Simulation summary

Calculations on Rb4Ba4TiNb2WO15(O2) in P1 with HSE06 hybrid DFT yield a theoretical bandgap of 4.88 eV.
Calculations on B3 C3 N2 in P-6m2 with r2SCAN meta-GGA yield a theoretical bandgap of 0.67 eV.
With HSE06 hybrid DFT, we obtain for Bi2 Br2 Cu1 La1 O4 in C222 a theoretical bandgap of 2.21 eV.
Calculations on Cr1 O6 Yb2 in C2/c with HSE06 hybrid DFT yield a theoretical bandgap of 2.98 eV.
Calculations on titanium difluoride in Pnma with HSE06 hybrid DFT yield a theoretical bandgap of 2.38 eV.
With r2SCANh, we obtain for Sr2AgGe3(PO4)6 in P1 a theoretical bandgap of 1.36 eV.
Calculations on Cu1 K1 Pt1 S3 in Cmcm with HSE06 hybrid DFT yield a theoretical bandgap of 0.00 eV.
Calculations on Rb3Ta3W13S32 in P-6 with HSE06 hybrid DFT yield a theoretical bandgap of 2.22 eV.